Mn at the Ru(0001)/TiN(001) coincidence interface, most stable solute position, Γ = 1/1.01 atoms/nm², 16:11 interface supercell, twisted by 4.3°, TiN lattice strained 3.1% and -0.2% | r2SCAN meta-GGA (remark: an idealized interface, with no sites tried inside the TiN) | shortest Mn-Ru distance from the solute 2.53 Å | shortest Mn-N distance from the solute 2.71 Å | shortest Mn-Ti distance from the solute 2.81 Å | Bader charge of the Mn solute 0.64 e | Hirshfeld magnetic moment of the Mn solute 3.42 μB | Voronoi volume of the Mn solute 13.8 Å³